When Bi₂LaLiO₇ in I-4m2, no. 119 (+1.8% shear strain between [100] and [001]) is calculated with PBE (remark: doubtful), the density of states within about 0.4 eV of the Fermi level is 0.164 states/eV per atom.
We ran PBE+U on Mn₃Na₂O₈W in C2/c, no. 15 and found that its energy of formation is -2.09 eV per atom.